First-principles data

At the r2SCAN meta-GGA level, NpF3 [P63/mmc] shows a volume per atom of 13.2 A^3/atom. At the PET-OMat-S (machine-learned potential) level, AuNi3Zn [C2/c, monoclinic] shows a formation energy from the elements of -0.06 eV atom⁻¹.